DFT results

Calculations on Ti3Pt [Pm-3n] (+2% biaxial strain in the (111) plane) with MEAM (force field) (remark: without LO-TO splitting) yield a highest Γ-point phonon frequency of 364 cm-1.
With r2SCAN, we obtain for orthorhombic Ru2CuAl [No. 47] a volume per atom of 13 Å^3/atom.
With HSE06, we obtain for trigonal In3Al3Sb2As4 [No. 156] (under 3 GPa pressure) (remark: without LO-TO splitting) a highest Γ-point phonon frequency of 390 cm-1.
Calculations on trigonal SrCa2As2 [No. 164] with PBEsol yield a hole effective mass (harmonic mean over directions) of 0.494 m₀, a G_VRH of 21.70 GPa, a Young's modulus (Voigt–Reuss–Hill average) of 55.04 GPa, an elastic constant C11 of 72.24 GPa and an elastic constant C12 of 32.59 GPa.
Calculations on hexagonal NaBrF2 [No. 194] (under 8 GPa pressure) with PET-OMAD-S (machine-learned potential) yield a frequency of the lowest Γ-point optical mode (negative values denote imaginary frequencies) of -68.62 cm-1.
With PET-OMat-S (machine-learned potential), we obtain for AuCoPd2As2 [P-4m2] (remark: without LO-TO splitting) a highest Γ-point phonon frequency of 230 cm-1.
With SevenNet-l3i5 (machine-learned potential), we obtain for cubic TaZrMn4 [No. 216] a bulk modulus K of 180 GPa.
Calculations on ZrV2Mo3 [P2/m] with SevenNet-0 (machine-learned potential) yield a Γ-point frequency of the computational cell's topmost phonon branch of 238.7 cm-1.
With PBEsol, we obtain for monoclinic NaAsS2 [No. 6] a Debye temperature Θ_D from the average sound velocity of 243.1 K.
Calculations on BSe [P63mc] with rev-vdW-DF2 yield a N(E) within ~0.2 eV of E_F of 0.370 states/eV per atom, an average v_F of 6.253 10⁵ m/s and a total-energy difference E − E_R-3m of 871.5 meV atom⁻¹.
With PBEsol, we obtain for monoclinic barium disilicide [No. 12] a theoretical energy band gap of 0.0 eV. As measured, BaSi2 (phase not stated) has a band gap of 1.3 eV (approximate value).
With N12, we obtain for chalcopyrite ZnSnP2 [I-42d] a volume per atom of 22 Å^3/atom.
Calculations on cubic PtAgCu2 [No. 225] with PBEsol+SOC yield a N(E) within ~0.2 eV of E_F of 0.307 states/eV per atom.
Calculations on tetragonal PtPdAgGa [No. 99] (same cell size and shape as PtPdAgAl) with r2SCAN+SOC yield a N(E) within ~0.2 eV of E_F of 0.254 states/eV per atom and an average v_F of 9.380 10⁵ m/s.
Calculations on tetragonal W2Ta2Si7Ge [No. 107] with PBEsol yield a bulk modulus K of 208 GPa.
With HSE06, we obtain for rhombohedral In5Ga2P5As2 [No. 160] (-1.5% isotropic strain within the (0001) plane) (remark: without LO-TO splitting) a highest Γ-point phonon frequency of 377 cm-1.
With SevenNet-l3i5+D3(BJ) (machine-learned potential), we obtain for monoclinic CsGeF3 [No. 11] a formation energy from the elements of -2.6 eV/atom.
With r2SCAN, we obtain for Mg2Cd2TeS3 [Cm] an average distance between S and its 4 nearest neighbours of 2.523 Å and an average distance between Te and its 4 nearest neighbours of 2.762 Å.
With r2SCAN+rVV10, we obtain for tetragonal PoGa2S4 [No. 87] (+1.2% isotropic strain within the (001) plane) a strain energy per atom of 0.997 meV atom⁻¹ and an average in-plane normal stress (+ tensile, − compressive) of 0.542 GPa.
Calculations on LaGaAl [P-6m2] with PET-OMat-S (machine-learned potential) yield a bulk modulus K of 63 GPa.
With PBEsol, we obtain for orthorhombic Sc2In3AlN6 [No. 65] (remark: without LO-TO splitting) a highest Γ-point phonon frequency of 593 cm-1.
Calculations on orthorhombic In2Ga2AsSb3 [No. 25] (+1% isotropic strain within the (100) plane) with SG4 yield a frequency of the lowest Γ-point optical mode (negative values denote imaginary frequencies) of 35.48 cm-1.
With LAK, we obtain for tetragonal Ti3TaIn2 [No. 123] (under 10 GPa pressure) a N(E) within ~0.2 eV of E_F of 0.556 states/eV per atom.
With HSEsol+SOC, we obtain for BeZn3Te4 [Pm] a theoretical energy band gap of 2.2 eV.
Calculations on triclinic nitrogen dioxide [No. 2] (under 2 GPa pressure) with rVV10 yield a frequency of the lowest Γ-point optical mode (negative values denote imaginary frequencies) of 92.15 cm-1.
With PBEsol+D3(BJ), we obtain for cubic AgSn2 [No. 225] (+1.6% isotropic strain within the (111) plane) a N(E) within ~0.2 eV of E_F of 0.457 states/eV per atom, an average v_F of 10.43 10⁵ m/s and an average in-plane normal stress (+ tensile, − compressive) of -0.281 GPa.
With LDA, we obtain for monoclinic AuBS2 [No. 4] a formation energy from the elements of -0.2 eV/atom.
With BEEF-vdW, we obtain for CuAu-type copper indium sulfide (+2% isotropic strain within the (100) plane) a strain energy per atom of 5.726 meV atom⁻¹ and an average in-plane normal stress (+ tensile, − compressive) of 2.116 GPa.
With LDA, we obtain for NaSr2LaSe4 [P2/m] a volume per atom of 28 Å^3/atom.
Calculations on K2PdSe2 [Cmc21] with r2SCAN yield a static relative permittivity of 9.
Calculations on rhombohedral KHSe [No. 160] with optPBE-vdW yield a formation energy from the elements of -0.7 eV/atom. Experiment gives KHSe (R-3m) a formation enthalpy of -35.9 kcal/mol (298 K).
Calculations on tetragonal V8Au [No. 139] (-1% isotropic strain within the (001) plane) with r2SCAN yield an ε_⊥ (normal to the (001) plane) of 1.095 %.